Simulation summary

HISS predicts that O-vacancy defect near the interface of an amorphous ZrO2 film on amorphous Al2O3 (mixed Al/Zr coordination (2 Al, 1 Zr), 0.5 Å inside a-Al2O3 from interface 2) (remark: one site in one model; the same calculation in HSE06 missed its lab check) has an E_t − E_v (+1/0), a-ZrO2 of 3.69 eV.
TASK predicts that H interstitial near the amorphous ZrO2/amorphous SiO2 interface (0.8 Å from interface 1 in a-SiO2, bonded to 1 O for q = +1 and to 1 Zr for q = -1) (remark: one site in one model; a metastable level in HSE06; includes a wider rearrangement of the stack; the H stays a proton, with its electrons on the stack's own atoms; not converged with the cell's size; the same calculation in HSE06 missed its lab check) has an E_t − E_v (0/-1), a-ZrO2 of 1.90 eV.